Bi6RuO12 (P-1) by DFT (r2SCAN) -> volume 15.0 Å³/atom
K4BeP14 (P1) by LAK -> volume 26.9 Å³/atom
K8SnBi4 (Fd-3m) by r2SCAN+rVV10 -> volume 43.2 Å³/atom
Fe2CoNi3Pt3 (C2) by DFT (r2SCAN) -> volume 12.7 Å³/atom
SrPd2Zn2 (I4/mmm) by DFT (r2SCAN) -> volume 19.9 Å³/atom
LiY4N4 (I4/mmm) by DFT (r2SCAN) -> volume 15.2 Å³/atom
Li2PtSb (F-43m) by DFT (r2SCAN) -> volume 15.7 Å³/atom
Ba4Ta6O19 (I23) by DFT (r2SCAN) -> volume 15.3 Å³/atom